First-principles data

DD-r2SCAN run on ZB GaAs, Wᵢ, total magnetic moment 2 μB for q = +2 and 1 μB for q = +1 (remark: from an extrapolated curve; such barriers missed their lab check, and real ones can be far lower) finished: classical thermal barrier for electron capture from the 1D configuration-coordinate model, starting charge state +2 = 0.73 eV, classical hole capture barrier at charge +1 from the configuration coordinate diagram = 0.14 eV
HSE06 on r2SCAN geometries run on Ga₂O₃ with an amorphous structure, O atom (bonded to 3 Ga; 2.29 Å from the defect) at interstitial H (charge -1; as H on metal; nearest metals Ga at 1.6 Å, Ga at 2.8 Å, Ga at 2.9 Å, Ga at 3.0 Å and Ga at 3.2 Å) (remark: such values missed their lab check; a learned potential made the glass; usually not the lowest form at this charge) finished: ¹⁷O quadrupole coupling C_Q (eQV_zz/h) = 5.70 MHz
r2SCAN+rVV10 run on clean m-HfO₂(001), Si atom (bonded to N and 3 C; Si-N 1.75 Å, Si-C 1.86 to 1.88 Å) of intact adsorbed SiMe3(NHSiMe3), surface concentration Γ = 0.95 nm⁻² (remark: the surface is metastable, as it has a lower form; at best metastable, as a reacted form is lower; a bond of the surface opens) finished: Δz above the uppermost heavy atom of the adsorbate-free surface = 3.0 angstrom
TASK run on O-vacancy defect with H and F added, near the a-HfO₂/a-SiO₂ heterointerface, 0.3 angstroms inside the HfO₂ (amorphous) from interface 1 (remark: one site in one model; a metastable level in HSE06; the glass itself may hold the carrier; the same calculation in HSE06 missed its lab check) finished: ε(+1/0) − E_VBM, a-HfO₂ = 0.77 eV, ε(0/-1) − E_VBM, a-HfO₂ = 4.97 eV
HISS + transition-state theory with a kT/h prefactor run on near-interface Si dangling bond backed by three O, SiO₂ on Si(110), 4.3 Å into the amorphous SiO2 from interface 2, total charge 0, reaction: Si-H + HF → Si-F + H2 (remark: one path at one site in one model; not checked against measurements) finished: log10 k_r (s⁻¹, ZPE-corrected, T = 125 °C) = -22.7, log10 k_r (s⁻¹, ZPE-corrected, T = 400 °C) = -7.9
r2SCAN+rVV10 on rescaled r2SCAN geometries run on W (Pm-3n), Bᵢ, in equilibrium with B₂H₆ and H₂ at 1 bar each, compound phases excluded (remark: the same calculation in r2SCAN missed its lab check on heats of solution) finished: log₁₀ solubility of B (B/host atomic ratio) at 100 °C = -18.2, log₁₀ solubility of B (B/host atomic ratio) at 400 °C = -7.6, log₁₀ solubility of B (B/host atomic ratio) at 800 °C = -2.5
r2SCAN run on Re (P6₃/mmc), N at a vacancy trap site (remark: not checked against measurements) finished: log10 of the vacancy concentration per host atom required to trap 50% of the N at 100 °C = -14.0, log10 of the vacancy concentration per host atom required to trap 50% of the N at 400 °C = -8.1, log10 of the vacancy concentration per host atom required to trap 50% of the N at 800 °C = -5.4
transition-state theory on r2SCAN+rVV10 with PBEsol's prefactor run on a single Mo adatom at a B step (with a triangular microfacet) of Ru(0001) (remark: this method missed its lab check on barriers; the program warned about an electronic state; the slab's magnetism may be an artefact; the prefactor is assumed, and may be tenfold off) finished: k_ex,down per path (T = 25 °C) = 15000 s⁻¹, k_ex,down per path (T = 100 °C) = 720000 s⁻¹
r2SCAN run on single He atom inserted into amorphous MoN, in one cell, at the most stable site, with nearby atoms N 2.13, N 2.22, N 2.23, Mo 2.28, N 2.28, Mo 2.68, Mo 2.73, Mo 2.85, Mo 2.88 Å away (remark: a learned potential made the glass) finished: ω_min of the three He vibrational modes in the frozen-host approximation = 292 cm-1, vibrational wavenumber of He in the frozen host (intermediate of three modes) = 584 cm-1, ν_max of the three He modes (host fixed) = 671 cm-1
rev-vdW-DF2 run on subsurface interstitial F beneath the ferromagnetic Co(0001) surface, 2.1 F/nm², most stable site at a depth of 2.15–4.3 Å finished: maximum atomic displacement d_max in the host = 0.73 angstrom, host-lattice strain energy = 2.34 eV
harmonic transition-state theory on r2SCAN+rVV10//rev-vdW-DF2 run on H₂O* → OH* + H* on Rh(111) already carrying 3.0 × 10¹⁴ CH₂CHCH₂/cm², lateral cell area: 1.01 nm² (remark: the same calculation in rev-vdW-DF2 missed its lab check on clean surfaces' barriers; the slab's lower magnetic state isn't used) finished: log10 of the rate constant of the forward reaction in s⁻¹ at 200 °C = 5.9, log10 of the rate constant of the forward reaction in s⁻¹ at 300 °C = 6.8, log10 of the rate constant of the forward reaction in s⁻¹ at 400 °C = 7.5, log10(k_rev/s⁻¹) at 300 °C, per site at unit coverages = 5.2, log₁₀ of the reaction probability per gas-surface collision at 300 °C, without blocking by the layer = -4.1
HSE06 on r2SCAN geometries run on amorphous indium gallium oxide with an atomic In:Ga ratio of 3:1, O atom (bonded to 3 In; to 3 In and 1 Ga without the defect; 2.92 Å from the defect) at interstitial H (charge -1; as H on metal; nearest metals In at 1.8 Å, Ga at 2.1 Å, In at 2.7 Å, In at 2.9 Å and In at 3.3 Å) (remark: such values missed their lab check; a learned potential made the glass; usually not the lowest form at this charge) finished: ¹⁷O quadrupole coupling C_Q (eQV_zz/h) = -3.43 MHz